Computed values

iron (Fe) in I4/mmm, at a (001) biaxial strain of +3%; PBE; lattice constant a: 2.914 Å; lattice constant c: 2.749 Å
S1 Se1 Zr1, freestanding sheet; revPBE; electron affinity: 5.04 eV